Computed values

Calculations on a single manganese solute atom on a substitutional site 0.3 Å below the (10-11) surface of ruthenium with RPBE on rescaled rev-vdW-DF2 geometries (remark: the same calculation in rev-vdW-DF2 missed its lab check on pure metals) yield a substitutional formation energy referenced to a free Mn atom and solid Ru of -3.47 eV and a solute segregation energy (zero at the corresponding site 4.4 Å deep, negative where this site is more stable) of -0.25 eV.

With r²SCAN+rVV10 on rescaled rev-vdW-DF2 geometries, we obtain for the TiSi(210) slab with one Ge atom substituted at the Ti site 3.1 Å below its Si/Ti-terminated surface (axes labelled so that b < c < a, relaxed Ge sits off its lattice site) (remark: the same calculation in rev-vdW-DF2 missed its lab check on pure metals) a formation energy of substitutional Ge on the Ti site (referenced to the elemental solids) of 3.76 eV and a solute segregation energy (zero at the corresponding site 5.1 Å deep, negative where this site is more stable) of -0.79 eV.

Calculations on the Si-terminated C49-TiSi2(021) surface with one Si atom of its top plane replaced by H (axes a < c < b, H sits at the side of the vacancy, whose formation is included) with rev-vdW-DF2 (remark: this method missed its lab check on pure metals; the real surface would probably be partly covered by its own adatoms) yield a ΔE_sub for H replacing Si, gas-phase ½ H2 and solid Si references of 0.06 eV and a solute segregation energy (zero at the corresponding site 5.4 Å deep, negative where this site is more stable) of -1.41 eV.

Calculations on one Ga_N substitutional defect at 4.8 Å depth under the ε-TaN(10-11) surface with N termination with r²SCAN+rVV10 on rescaled rev-vdW-DF2 geometries (remark: the same calculation in rev-vdW-DF2 missed its lab check on pure metals) yield a substitution energy of Ga for N, Ga from gaseous GaH3 minus 3/2 H2, N returned to gaseous NH3 minus 3/2 H2 of 5.82 eV.

Calculations on Zr-doped stepped Mo(321) (one dopant atom on the Mo site 4.0 Å below the surface) with BEEF-vdW on rescaled rev-vdW-DF2 geometries (remark: the same calculation in rev-vdW-DF2 missed its lab check on pure metals) yield a formation energy of substitutional Zr on the Mo site (referenced to the elemental solids) of -0.19 eV.

With BEEF-vdW on rescaled rev-vdW-DF2 geometries, we obtain for Pt substituting for one Ni atom at a depth of 5.0 Å in Ni/Si-terminated NiSi(010) (unit cell with b < a < c) (remark: the same calculation in rev-vdW-DF2 missed its lab check on pure metals) a Pt_Ni defect formation energy (μ_Pt from solid Pt, μ_Ni from ferromagnetic bulk Ni) of -0.13 eV.